Computed values

## HfZrNb4C2N4 (C2/m)
WC results
remark: doubtful: it includes the strain energy of another functional's geometry
ΔH_mix relative to ZrNb2CN2 (Immm) and HfNb2CN2 (Immm): 0.048 meV/atom